Simulation summary

CrF5 [Pbcm] by HSE06 hybrid DFT -> theoretical HOMO-LUMO gap 2.948 eV, highest spin moment of any atom 0.904 μ_B
Pb2Ti3O8 [P-1], Ga substituting for Pb, 1 in 4 by M06-SX -> theoretical HOMO-LUMO gap 1.952 eV, total spin moment ms of the cell 1 μ_B, highest spin moment of any atom 0.814 μ_B